the study of a defect (r2SCAN, against HSE06's band edges) run on ordered Sr₀.₇₅Ca₀.₂₅O (space group Pm-3m), carbon interstitial defect finished: defect formation enthalpy at mid-gap EF under the growth conditions most favourable to the defect = 4.20 eV, interstitial formation energy at mid-gap (elemental reference) = 4.20 eV
the study of a defect (r2SCAN+rVV10, against HSE06's band edges) run on Mg3Se2S (space group Cc), Cu on Mg's site finished: defect formation enthalpy at mid-gap EF under the growth conditions most favourable to the defect = 0.71 eV
the study of a defect (r2SCAN, against HSE06's band edges) run on LaP7 (space group P21/c), Cr on P's site finished: defect formation enthalpy at mid-gap EF under the growth conditions most favourable to the defect = 2.32 eV
the study of a defect (r2SCAN, against HSE06's band edges) run on Mg2ZnP2 (space group P3m1), interstitial H finished: defect formation enthalpy at mid-gap EF under the growth conditions most favourable to the defect = 1.49 eV
the study of a defect (r2SCAN+rVV10, against HSE06's band edges) run on N6S5 (space group C2/c), interstitial Cu finished: defect formation enthalpy at mid-gap EF under the growth conditions most favourable to the defect = 0.71 eV, interstitial formation energy at mid-gap (elemental reference) = 0.06 eV
the study of a defect (r2SCAN, against HSE06's band edges) run on diamond-cubic Ge (space group Fd-3m), interstitial Ag finished: defect formation enthalpy at mid-gap EF under the growth conditions most favourable to the defect = 2.51 eV, interstitial formation energy at mid-gap (elemental reference) = 2.51 eV
the study of a defect (r2SCAN, against HSE06's band edges) run on 6H-SiC (space group P63mc), Ti on Si's site finished: defect formation enthalpy at mid-gap EF under the growth conditions most favourable to the defect = 2.26 eV, formation energy of the defect on its preferred site (Fermi level at midgap, most favourable chemical potentials) = 2.26 eV
the study of a defect (r2SCAN, against HSE06's band edges) run on Ba1 Ca1 Si1 (space group Pnma), hydrogen interstitial defect finished: defect formation enthalpy at mid-gap EF under the growth conditions most favourable to the defect = 0.47 eV
the study of a defect (r2SCAN+rVV10, against HSE06's band edges) run on Ge1 Pd1 S3 (space group C2/m), antimony dopant on a sulfur site finished: defect formation enthalpy at mid-gap EF under the growth conditions most favourable to the defect = 1.74 eV
the study of a defect (r2SCAN, against HSE06's band edges) run on BaBi2O6 (space group P-31m), Bi vacancy finished: defect formation enthalpy at mid-gap EF under the growth conditions most favourable to the defect = 3.24 eV
the study of a defect (r2SCAN, against HSE06's band edges) run on Ga1 O4 Ta1 (space group Pnc2), molybdenum dopant on a gallium site finished: defect formation enthalpy at mid-gap EF under the growth conditions most favourable to the defect = -0.41 eV
the study of a defect (r2SCAN+rVV10, against HSE06's band edges) run on Ag1 Al1 Hg2 Se4 (space group I-42m), nitrogen interstitial defect finished: defect formation enthalpy at mid-gap EF under the growth conditions most favourable to the defect = 3.49 eV, interstitial formation energy at mid-gap (elemental reference) = 2.46 eV
the study of a defect (r2SCAN+rVV10, against HSE06's band edges) run on WZ InAs, nickel interstitial defect finished: defect formation enthalpy at mid-gap EF under the growth conditions most favourable to the defect = 1.52 eV, interstitial formation energy at mid-gap (elemental reference) = 1.30 eV
the study of a defect (r2SCAN+rVV10, against HSE06's band edges) run on orthorhombic Bi₂Se₃ (space group Pnma), arsenic dopant on a selenium site finished: defect formation enthalpy at mid-gap EF under the growth conditions most favourable to the defect = 0.67 eV
the study of a defect (r2SCAN, against HSE06's band edges) run on Ag1 Cu1 Ga2 O4 (space group P-6m2), hydrogen interstitial defect finished: defect formation enthalpy at mid-gap EF under the growth conditions most favourable to the defect = 1.46 eV
the study of a defect (r2SCAN, against HSE06's band edges) run on Ag2 Hg1 S3 Se1 Si1 (space group Cm), silicon antisite on the selenium site finished: defect formation enthalpy at mid-gap EF under the growth conditions most favourable to the defect = 2.61 eV, formation energy of the defect on its preferred site (Fermi level at midgap, most favourable chemical potentials) = 2.61 eV
the study of a defect (r2SCAN+rVV10, against HSE06's band edges) run on ordered GeTe₀.₅Se₀.₅ (space group Pm), chlorine interstitial defect finished: defect formation enthalpy at mid-gap EF under the growth conditions most favourable to the defect = 1.63 eV, interstitial formation energy at mid-gap (elemental reference) = 0.20 eV
the study of a defect (r2SCAN, against HSE06's band edges) run on I1 Nd1 O5 (space group C2/c), chlorine dopant on an oxygen site finished: defect formation enthalpy at mid-gap EF under the growth conditions most favourable to the defect = 2.27 eV, formation energy of the defect on its preferred site (Fermi level at midgap, most favourable chemical potentials) = 2.27 eV
the study of a defect (r2SCAN+rVV10, against HSE06's band edges) run on Br1 O1 Pr1 (space group P4/nmm), hydrogen interstitial defect finished: defect formation enthalpy at mid-gap EF under the growth conditions most favourable to the defect = 1.57 eV
the study of a defect (r2SCAN, against HSE06's band edges) run on As1 In1 S4 (space group I-4), oxygen interstitial defect finished: defect formation enthalpy at mid-gap EF under the growth conditions most favourable to the defect = 1.31 eV, interstitial formation energy at mid-gap (elemental reference) = -0.64 eV
the study of a defect (r2SCAN+rVV10, against HSE06's band edges, with one trapped carrier's self-interaction removed) run on HgCd3S4 (space group P-43m), interstitial P finished: defect formation enthalpy at mid-gap EF under the growth conditions most favourable to the defect = 2.00 eV, interstitial formation energy at mid-gap (elemental reference) = 1.82 eV
the study of a defect (r2SCAN+rVV10, against HSE06's band edges) run on Cd2SnSiAs4 (space group I-4), Co on Si's site finished: defect formation enthalpy at mid-gap EF under the growth conditions most favourable to the defect = 1.98 eV, formation energy of the defect on its preferred site (Fermi level at midgap, most favourable chemical potentials) = 1.98 eV
the study of a defect (r2SCAN, against HSE06's band edges) run on Ga2 O1 Ti6 (space group Fm-3m), scandium dopant on a titanium site finished: defect formation enthalpy at mid-gap EF under the growth conditions most favourable to the defect = 1.16 eV
the study of a defect (r2SCAN, against HSE06's band edges) run on As4 Be1 Sn2 Zn1 (space group I-4), carbon dopant on an arsenic site finished: defect formation enthalpy at mid-gap EF under the growth conditions most favourable to the defect = 2.32 eV, formation energy of the defect on its preferred site (Fermi level at midgap, most favourable chemical potentials) = 2.32 eV